Computed values

compound & symmetry & measured & theory & remark & E_form [eV atom⁻¹] \\
\hline
barium titanium selenide (BaTiSe3) & No. 221 & - & MACE-MPA-0 (machine-learned potential) & - & -1.42 \\
HfSnS4 & No. 10 & - & optB88-vdW & - & -1.24 \\
InBAl2N4 & No. 156 & - & DFT-LDA & doubtful: it includes the strain energy of another functional's geometry & -0.93 \\
Sc5BiTe4 & No. 71 & - & PET-MAD-S 1.6 (machine-learned potential) & - & -1.22 \\
AuAgSn4 & No. 74 & - & PET-OMat-S (machine-learned potential) & doubtful: it relaxed to a cell whose proportions differ from the given one's by over 8% & -0.05 \\
BaAu2Pb2 & No. 11 & - & DFT (PBEsol) & - & -0.47 \\
C5H4P2O3Te2 & P-1 & - & r2SCAN+D3(BJ) & doubtful: it includes the strain energy of another functional's geometry & -0.03 \\
Ga5NAs3Sb & No. 160 & - & PET-OMat-S (machine-learned potential) & - & -0.10 \\
HfNiSi3 & No. 10 & - & r2SCAN meta-GGA & - & -0.54 \\
CaAl2O4 & P21/m & CaAl2O4 (amorphous): formation enthalpy -545 kcal/mol (298 K, glass) & DFT-LDA & doubtful: it includes the strain energy of another functional's geometry & -3.41 \\
PbMoSe3Te & No. 6 & - & DFT-LDA & - & -0.17 \\
LaAlB2O6 & No. 148 & - & RPA@r2SCAN & doubtful: it includes the strain energy of another functional's geometry & -3.17 \\